Within r²SCAN, C on Si's site with added H near the interface of nitrided SiO2 on the polar faces of 4H-SiC (3.2 Å into the 4H-SiC from interface 1, the Si face, (0001), of 4H-SiC against nitrided SiO2) (remark: one site in one model; the passivant doesn't stay bonded at the defect; this method missed its lab check) is found to have a r(C-H) at charge +1 of 1.108 Å, a ν̃_harm(C-H), charge state +1 of 2847 cm^-1, an anharmonically corrected C-H stretching frequency, q = +1 of 2670 cm^-1, a harmonic C-D stretch wavenumber at charge state +1 of 2090 cm^-1 and an anharmonic fundamental C–²H stretch wavenumber, charge state +1 of 1996 cm^-1.